| Compound | System | Method | N(E) within ~0.2 eV of EF [states/eV per atom] |
|---|---|---|---|
| Ti3O5 | (001) film, about 10 Å thick, with W for the outermost Ti | DFT-PBEsol | 0.489 |